{"formula": "Ga", "sg": "Fm-3m, cubic", "case": "ISPIN = 1", "xc": "r2SCAN", "formation energy from the elements [eV per atom]": 0.14}
{"formula": "LiScZrRu", "sg": "F-43m, cubic", "xc": "PBE", "mean atomic volume [A^3/atom]": 17.6}
{"formula": "YbMgGe", "sg": "Pnma, orthorhombic", "xc": "r2SCAN", "magnetic moment [Bohr magnetons per atom]": 0.00}
{"formula": "NH4Br phase IV", "xc": "HSE06", "calculated direct band gap [eV]": 5.58}
{"formula": "CaCdGe", "sg": "P-62m, hexagonal", "xc": "r2SCAN", "mean atomic volume [A^3/atom]": 23.0}
{"formula": "Hg(CN)2", "sg": "I-42d", "xc": "HSE06", "calculated direct band gap [eV]": 6.22}
{"formula": "KNaCa2(BO3)2", "sg": "P-6", "xc": "r2SCAN", "remark": "without LO-TO splitting", "highest optical phonon frequency at Γ [1/cm]": 1223}
{"formula": "CaNi2As2", "sg": "I4/mmm, tetragonal", "xc": "PBE", "ħω_p (minimum over directions) [eV]": 4.15, "largest principal plasma frequency [eV]": 5.67, "rms group velocity of electrons at the Fermi energy [10⁵ m/s]": 5.41, "resistivity scaling figure of merit ρ_0 × λ [10⁻¹⁶ Ω m²]": 12.4, "best-axis ρλ product [10⁻¹⁶ Ω m²]": 9.4, "highest ρλ among the transport axes [10⁻¹⁶ Ω m²]": 14.6}
{"formula": "TaO2(ClO2)", "sg": "P2, monoclinic", "xc": "r2SCAN+rVV10", "remark": "without LO-TO splitting", "highest optical phonon frequency at Γ [1/cm]": 853}
{"formula": "AgAuTe", "sg": "C222", "xc": "r2SCAN+rVV10", "calculated electronic band gap of an unsupported layer [eV]": 0.44}
{"formula": "RbHf2N3", "sg": "I4/mmm, tetragonal", "xc": "DD-r2SCANH with spin-orbit coupling", "energy by which the lowest direct gap exceeds the band gap with the DD-r2SCANH functional [eV]": 0.00}
{"formula": "Ta2Nb3S2", "sg": "I4/mmm, tetragonal", "xc": "r2SCAN", "magnetic moment [Bohr magnetons per atom]": 0.00}